the (011̄2) NaNbO₃ surface [R3c, rhombohedral] was studied in r2SCAN+rVV10, where its specific surface energy equals 1.05 J/m2.

Within r²SCAN, the (023) Ga₇BN₈ surface [Cm, monoclinic] is found to have a specific surface energy of 1.70 J/m2.

the (100) Ca₄V₂O₉ surface [P2₁/c, monoclinic] (different surface termination) was studied in r2SCAN+U (remark: perhaps lowered by a distortion), where its specific surface energy equals 0.54 J/m2.

Within r²SCAN, the (010) Ba₃GaN₃ surface [Cmcm, orthorhombic] is found to have a specific surface energy of 0.37 J/m2.

the (101) FeB-type LaSi surface was studied in r2SCAN+rVV10, where its specific surface energy equals 1.22 J/m2.

The (110) surface of Ca7PtTa16O48 [I4/mmm] was studied in r²SCAN (remark: perhaps lowered by a distortion), where its specific surface energy equals 1.32 J/m2.

the (101̄2) Ag₃CdAl₂ surface [P3m1, trigonal] was studied in r²SCAN, where its specific surface energy equals 0.85 J/m2.

the (111̄) YWO₄ surface [P1̄, triclinic] was studied in r²SCAN, where its specific surface energy equals 1.01 J/m2.

Within r²SCAN, the (101̄0) HfTa₂ZnC₂ surface [P6₃/mmc, hexagonal] is found to have a specific surface energy of 2.18 J/m2.

Within r²SCAN, the (170) surface of ScNiAl2 [Cmcm] (no spin) is found to have a specific surface energy of 1.75 J/m2.

Within r²SCAN, the (100) surface of AgInZrF8 [C2/c] is found to have a specific surface energy of 0.33 J/m2.

the (111) RhIn₂Sn surface [P4₂/mnm, tetragonal] was studied in r2SCAN+rVV10, where its specific surface energy equals 0.71 J/m2.

Within r²SCAN, the (211) gamma-Mg₂SiO₄ surface is found to have a specific surface energy of 1.75 J/m2.

Within r²SCAN, the (001) RbTlTi₂O₅ surface [Cm, monoclinic] is found to have a specific surface energy of 0.25 J/m2.

The (1-11) surface of Ru4SnGe2Si [P1] was studied in r²SCAN, where its specific surface energy equals 1.77 J/m2.

Within r²SCAN, the (111) surface of LuGe2 [Cmcm] (another cut) is found to have a specific surface energy of 1.11 J/m2.

the (001) Sc₁₅VRu₈OsPt₇ surface [Cm, monoclinic] was studied in r²SCAN, where its specific surface energy equals 1.88 J/m2.

Within r²SCAN, the (011̄) SrCeGd₁₁Cu₃O₂₄ surface [P1, triclinic] (remark: may be polar) is found to have a specific surface energy of 0.91 J/m2.

Within r²SCAN, the (101) RbCuZrS₃ surface [P2₁/m, monoclinic] is found to have a specific surface energy of 0.42 J/m2.

Within r2SCAN+rVV10, the (001) surface of Ir4Si3As2Te3 [P-1] is found to have a specific surface energy of 1.60 J/m2.

the (210) Rb₂CrO₄ surface [Pnma, orthorhombic] (non-spin-polarized) was studied in r2SCAN+U, where its specific surface energy equals 0.30 J/m2.

the (113) Nb₃WIr₂Pt₆ surface [Pmm2, orthorhombic] was studied in r²SCAN, where its specific surface energy equals 2.52 J/m2.

the (101̄2) YCoSi₂ surface [P6₃/mmc, hexagonal] (non-spin-polarized) was studied in r²SCAN, where its specific surface energy equals 1.64 J/m2.

Within r²SCAN, the (112̄0) AcI₃ surface [P6₃/m, hexagonal] is found to have a specific surface energy of 0.10 J/m2.